Calculated properties

| formula | space group | theory | calculated band-gap energy [eV] |
|---|---|---|---|
| Ba3Hf2O7 | I4/mmm | DD-RSH-CAM with spin-orbit coupling | 6.41 |
| Ba$_2$O$_5$Sc$_2$ | Ima2 | DD-r2SCANH with spin-orbit coupling | 5.11 |
| AlB$_6$O$_{18}$ScSr$_6$ | R$\bar{3}$ | r2SCAN0 | 8.14 |
| F$_{16}$Mn$_7$ | C2/m | HSE | 1.22 |
| cubic silver tantalate | - | HSE | 3.45 |
| O$_9$Pb$_3$Ti$_2$Zr | Pmm2 | HSE | 3.39 |
| O$_4$PbZr | P2/c | G0W0 with spin-orbit coupling | 3.45 |
| La$_6$O$_{12}$W | R$\bar{3}$ | HSE | 4.59 |